Al<sub>2</sub>AsSb (R3m, No. 160), (11-20) face, 4.2 Å thick film / DFT (PBE) / calculated direct gap E<sub>g</sub>,dir: 1.812 eV
CuSe2 (Pnnm), (100) surface, 5.0 Å film / PBE+D3(BJ) (remark: doubtful: it includes the strain energy of another functional's geometry) / surface energy per unit area: 0.70 J m-2
AlCo<sub>2</sub>Ta (P4/mmm, No. 123), (110) face, 7.9 Å thick film / r2SCAN meta-GGA (remark: doubtful: it includes the strain energy of another functional's geometry) / surface energy per unit area: 2.60 J m-2
AlGa<sub>2</sub>In<sub>2</sub>P<sub>5</sub> (Cm, No. 8), neutral P monovacancy (next to 2 Ga and 2 In), periodic cell with 30 atoms / DFT (PBEsol) (remark: doubtful) / net magnetic moment of the simulation cell (spin only): 0.497 μB / maximum local spin moment: 0.101 μB
Cu<sub>3</sub>SSe<sub>2</sub> (Cmcm, No. 63), Cl dopant on a Se site, 1-in-12 replacement / r2SCAN meta-GGA (remark: doubtful: it includes the strain energy of another functional's geometry) / energy of substitution: 0.13 eV
TlRbO (P4/nmm, No. 129), Cl dopant on an O site, 1-in-8 replacement / DFT (PBEsol) / lattice parameter a: 5.097 Å / lattice parameter c: 7.244 Å / average distance from the dopant site to its nearest neighbor: 2.710 Å / change in average atomic volume: 1.479 %
In<sub>5</sub>P<sub>4</sub>As (I-4m2, No. 119), (100) face, 4.2 Å thick film / DFT (PBE) / ionization energy: 5.26 eV
NiFeB<sub>2</sub> (Pmn2<sub>1</sub>, No. 31), (100) face, 4.6 Å thick film / RPBE (remark: doubtful: it includes the strain energy of another functional's geometry) / surface energy per unit area: 2.84 J m-2
PtTe (R-3m, No. 166), (10-11) face, 13.5 Å thick film / DFT (PBEsol) / work function: 4.80 eV
LiSbO3 (R-3), (11-20) surface, 7.8 Å film / HSE06 hybrid DFT / ionization energy: 8.53 eV
hexagonal GaInO<sub>3</sub>, neutral antisite In on the Ga sublattice, 30-atom simulation cell, with respect to the elemental phases / r2SCAN meta-GGA (remark: doubtful: it includes the strain energy of another functional's geometry) / energy of formation: 1.12 eV
ScCu2AlO4 (P-3m1), (11-20) surface, 6.0 Å film / AM05 / electron affinity (EA): 2.40 eV